Computed values

[HSE06] Ta2Ru in No. 123: DOS within ~0.2 eV of E_F = 0.376 states/eV per atom